- ordered Sn0.5Ge0.5SSe in P2/m, 2D slab, 2 monolayers: HSE03 calculated minimum vertical band gap 0.901 eV
- Mo4AlS8 in I-4m2: r2SCAN meta-GGA lattice parameter along the a axis 6.915 Å, cell parameter along the c axis 9.778 Å